Calculated properties

crystal & space group & case & method & G [GPa] & Young's modulus E [GPa] & observed \\
\hline
SnGeTe3 & P-31m & - & r2SCAN & 9 & 23 & - \\
TmPt2B & P6222 & - & r2SCAN & 56 & 153 & - \\
In7TaSe20 & P1 & - & r2SCAN+rVV10 & 9 & 22 & - \\
ThZrRe4 & P-3m1 & spin-paired calculation & r2SCAN & 34.8 & 99.3 & - \\
Ni15Zn4Al & P4/mmm & - & r2SCAN & 82 & 216 & - \\
Mg4AuIn2 & I4/mmm & - & r2SCAN+rVV10 & 18 & 48 & - \\
HgCd5O6 & C2/m & - & r2SCAN & 38 & 104 & - \\
Ba4Ir2O9 & P-62m & - & r2SCAN & 41 & 106 & - \\
ordered Mg0.5Cd0.5GeP2 & I-4 & - & r2SCAN & 37 & 95 & - \\
La8P4Se3 & C2/m & - & r2SCAN+rVV10 & 39 & 98 & - \\
Ti2InN & P63/mmc & - & LDA & 93 & 234 & - \\
Hg4CdTe5 & P3m1 & - & r2SCAN+rVV10 & 13 & 35 & Hg0.8Cd0.2Te (alloy, F-43m): Young's modulus 48.1 GPa (single crystal, (111) face, Bridgman-grown) \\
Y3BiO & Pm-3m & - & r2SCAN+rVV10 & 6 & 17 & - \\
Mg6Al7 & R-3m & - & r2SCAN & 26 & 68 & - \\
Ca3SbBO3 & P63/mmc & - & r2SCAN & 46 & 112 & - \\
K2Cu2Te5 & Cmcm & - & r2SCAN+rVV10 & 17 & 42 & - \\
Sc2Co3Ge5 & Cmc21 & - & r2SCAN & 63 & 162 & - \\
SmYFe6 & R3m & - & r2SCAN & 39 & 103 & - \\
MnFeTi2O6 & P1 & - & r2SCAN & 69 & 183 & - \\
Y3Cu2Ga9 & Immm & - & r2SCAN & 51 & 127 & - \\
beta-HfNCl & - & - & r2SCAN+D4 & 24 & 62 & - \\
Ru5Rh3 & Pmm2 & - & r2SCAN & 162 & 414 & - \\
ScCo3Al2 & P-3m1 & - & PBEsol & 107 & 265 & - \\
BaInAs & Pnma & - & r2SCAN & 23 & 58 & - \\